Simulation summary

* Hf$_{26}$Zr$_{13}$BN$_{26}$ (space group R3, rhombohedral), without spin polarization: DFT-r2SCAN density ρ 11.21 g/cm3, crystal binding energy relative to isolated atoms 7.21 eV/atom, D(E$_F$) 0.29 per eV per atom
* Rb$_3$Ag$_3$Bi$_2$ (space group R-3m, rhombohedral): r²SCAN+rVV10 density ρ 6.13 g/cm3, energy relative to the most stable decomposition products 9 meV atom⁻¹, crystal binding energy relative to isolated atoms 2.44 eV/atom
* SrSiO$_3$ (space group P2$_1$2$_1$2$_1$, orthorhombic): DFT-r2SCAN density ρ 3.82 g/cm3, energy relative to the most stable decomposition products 45 meV atom⁻¹, crystal binding energy relative to isolated atoms 6.22 eV/atom; vs experiment: SrSiO3 (hexagonal SrSiO3): density = 3.65 g/cm³ (single crystal)
* Th3Ru (space group Pnma): DFT-r2SCAN density ρ 11.67 g/cm3, energy relative to the most stable decomposition products 35 meV atom⁻¹, crystal binding energy relative to isolated atoms 6.34 eV/atom, D(E$_F$) 1.01 per eV per atom
* NbPt$_2$ (space group Immm, orthorhombic): DFT-r2SCAN density ρ 16.90 g/cm3, energy relative to the most stable decomposition products -47 meV atom⁻¹, crystal binding energy relative to isolated atoms 6.68 eV/atom, D(E$_F$) 0.54 per eV per atom
* Yb (space group Fm-3m): DFT-r2SCAN density ρ 8.18 g/cm3, crystal binding energy relative to isolated atoms 2.02 eV/atom, D(E$_F$) 0.754 per eV per atom; vs experiment: density = 6.97 g/cm³ (fcc, 293 K, X-ray diffraction), cohesive energy = 36.5 kcal/mol (heat of vaporization at 298 K)
* AgBi$_6$S$_9$ (space group C2/m, monoclinic): r²SCAN+rVV10 density ρ 6.83 g/cm3, energy relative to the most stable decomposition products 46 meV atom⁻¹, crystal binding energy relative to isolated atoms 3.26 eV/atom, D(E$_F$) 0.13 per eV per atom
* Ba$_3$SeO$_6$ (space group C2/m, monoclinic): DFT-r2SCAN density ρ 6.15 g/cm3, energy relative to the most stable decomposition products 2 meV atom⁻¹, crystal binding energy relative to isolated atoms 4.79 eV/atom
* Ba7MgAs16S32 (space group P1): HSEsol density ρ 3.64 g/cm3, energy relative to the most stable decomposition products 68 meV atom⁻¹
* MgBe$_7$Sn$_8$As$_{16}$ (space group I-4, tetragonal): r²SCANh density ρ 5.11 g/cm3, energy relative to the most stable decomposition products 14 meV atom⁻¹
* Ta$_2$WOs (space group Fm-3m, cubic): DFT-r2SCAN density ρ 18.73 g/cm3, energy relative to the most stable decomposition products -39 meV atom⁻¹, crystal binding energy relative to isolated atoms 8.35 eV/atom, D(E$_F$) 0.23 per eV per atom
* NdTa2N4 (space group Pnma): DFT-r2SCAN density ρ 10.88 g/cm3, energy relative to the most stable decomposition products 52 meV atom⁻¹, D(E$_F$) 0.33 per eV per atom
* Sr$_2$V$_5$O$_9$ (space group P4/mmm, tetragonal): DFT-r2SCAN density ρ 5.50 g/cm3, energy relative to the most stable decomposition products 2 meV atom⁻¹, crystal binding energy relative to isolated atoms 6.04 eV/atom, D(E$_F$) 0.32 per eV per atom
* Zr$_5$As$_2$Te$_4$ (space group C2/m, monoclinic): r²SCAN+rVV10 density ρ 6.80 g/cm3, energy relative to the most stable decomposition products -7 meV atom⁻¹, crystal binding energy relative to isolated atoms 5.37 eV/atom, D(E$_F$) 0.57 per eV per atom
* VMn (space group Pm-3m, cubic): DFT-r2SCAN density ρ 6.68 g/cm3, energy relative to the most stable decomposition products -57 meV atom⁻¹, crystal binding energy relative to isolated atoms 4.17 eV/atom, D(E$_F$) 0.62 per eV per atom
* Pd$_5$Te$_7$ (space group C2/m, monoclinic): r²SCAN+rVV10 density ρ 8.27 g/cm3, energy relative to the most stable decomposition products 108 meV atom⁻¹, crystal binding energy relative to isolated atoms 3.57 eV/atom, D(E$_F$) 0.50 per eV per atom